TiTcSi4 (P4/mmm); DFT-r2SCAN; formation enthalpy -0.5 eV atom⁻¹
trigonal HfSeS (P3m1); r2SCAN+D4; cell volume per atom 24 A^3/atom
C15 HoAl₂; DFT-r2SCAN; electron-phonon resistivity at 300 K 33 μΩ-cm
cubic LaPtAs (F-43m); r2SCAN+D4; ρ 9.42 g/cm³; energy relative to the most stable decomposition products 527 meV per atom; total density of states (TDOS) at EF 0.08 per eV per atom